Calculated properties

formula & symmetry & functional & result \\
\hline
LaPd2Si & Cmcm & r²SCAN & imaginary part of the interband dielectric function at 0.5 eV 44; imaginary part of the interband dielectric function at 0.75 eV 39; imaginary part of the interband dielectric function at 1 eV 32; imaginary part of the interband dielectric function at 1.25 eV 24; imaginary part of the interband dielectric function at 1.5 eV 16; imaginary part of the interband dielectric function at 2 eV 12 \\
Sr4LaY3Te8 & No. 166 & r2SCAN+rVV10 & imaginary part of the interband dielectric function at 0.5 eV 1.0; imaginary part of the interband dielectric function at 0.75 eV 5.9; imaginary part of the interband dielectric function at 1 eV 4.0; imaginary part of the interband dielectric function at 1.25 eV 1.8; imaginary part of the interband dielectric function at 1.5 eV 1.9; imaginary part of the interband dielectric function at 2 eV 1.7 \\
Ru4Rh3Pt2 & C2/m & r²SCAN & imaginary part of the interband dielectric function at 3 eV 18; imaginary part of the interband dielectric function at 5 eV 4.3 \\
Pd2NbGa & No. 123 & r²SCAN & imaginary part of the interband dielectric function at 0.5 eV 48; imaginary part of the interband dielectric function at 0.75 eV 29; imaginary part of the interband dielectric function at 1 eV 26; imaginary part of the interband dielectric function at 1.25 eV 24; imaginary part of the interband dielectric function at 1.5 eV 23; imaginary part of the interband dielectric function at 2 eV 15 \\
Cu3FeS4 & No. 215 & r²SCAN & imaginary part of the interband dielectric function at 3 eV 6.2; imaginary part of the interband dielectric function at 5 eV 2.6 \\
antiperovskite Ti3InC & No. 221 & r²SCAN & imaginary part of the interband dielectric function at 0.5 eV 25; imaginary part of the interband dielectric function at 0.75 eV 26; imaginary part of the interband dielectric function at 1 eV 20; imaginary part of the interband dielectric function at 1.25 eV 18; imaginary part of the interband dielectric function at 1.5 eV 15; imaginary part of the interband dielectric function at 2 eV 17 \\
Rh5Zn3 & No. 65 & r²SCAN & imaginary part of the interband dielectric function at 0.5 eV 129; imaginary part of the interband dielectric function at 0.75 eV 81; imaginary part of the interband dielectric function at 1 eV 56; imaginary part of the interband dielectric function at 1.25 eV 50; imaginary part of the interband dielectric function at 1.5 eV 42; imaginary part of the interband dielectric function at 2 eV 26 \\
Rh4Zn3Ge & No. 123 & r²SCAN & imaginary part of the interband dielectric function at 0.5 eV 16; imaginary part of the interband dielectric function at 0.75 eV 15; imaginary part of the interband dielectric function at 1 eV 17; imaginary part of the interband dielectric function at 1.25 eV 16; imaginary part of the interband dielectric function at 1.5 eV 17; imaginary part of the interband dielectric function at 2 eV 17 \\
La2Pd2Ga & C2/m & r²SCAN & imaginary part of the interband dielectric function at 3 eV 10; imaginary part of the interband dielectric function at 5 eV 7.3 \\
Ti4CSb2 & Pbam & r²SCAN & imaginary part of the interband dielectric function at 0.5 eV 39; imaginary part of the interband dielectric function at 0.75 eV 30; imaginary part of the interband dielectric function at 1 eV 29; imaginary part of the interband dielectric function at 1.25 eV 26; imaginary part of the interband dielectric function at 1.5 eV 22; imaginary part of the interband dielectric function at 2 eV 17 \\
CsCl-type YSb & Pm-3m & r2SCAN+rVV10 & imaginary part of the interband dielectric function at 3 eV 15; imaginary part of the interband dielectric function at 5 eV 7.8 \\
La2Cu2Al & No. 127 & r²SCAN & imaginary part of the interband dielectric function at 0.5 eV 68; imaginary part of the interband dielectric function at 0.75 eV 61; imaginary part of the interband dielectric function at 1 eV 44; imaginary part of the interband dielectric function at 1.25 eV 29; imaginary part of the interband dielectric function at 1.5 eV 22; imaginary part of the interband dielectric function at 2 eV 16 \\
ScRhPtIn & No. 119 & r²SCAN & imaginary part of the interband dielectric function at 0.5 eV 26; imaginary part of the interband dielectric function at 0.75 eV 23; imaginary part of the interband dielectric function at 1 eV 21; imaginary part of the interband dielectric function at 1.25 eV 23; imaginary part of the interband dielectric function at 1.5 eV 22; imaginary part of the interband dielectric function at 2 eV 18 \\
CaPd2P2 & No. 123 & r²SCAN & imaginary part of the interband dielectric function at 0.5 eV 50; imaginary part of the interband dielectric function at 0.75 eV 44; imaginary part of the interband dielectric function at 1 eV 17; imaginary part of the interband dielectric function at 1.25 eV 12; imaginary part of the interband dielectric function at 1.5 eV 11; imaginary part of the interband dielectric function at 2 eV 9.8 \\
Y2ReC2 & Pnma & r²SCAN & imaginary part of the interband dielectric function at 0.5 eV 23; imaginary part of the interband dielectric function at 0.75 eV 19; imaginary part of the interband dielectric function at 1 eV 16; imaginary part of the interband dielectric function at 1.25 eV 15; imaginary part of the interband dielectric function at 1.5 eV 17; imaginary part of the interband dielectric function at 2 eV 13 \\
YNiSb & No. 186 & r²SCAN & imaginary part of the interband dielectric function at 3 eV 13; imaginary part of the interband dielectric function at 5 eV 9.1 \\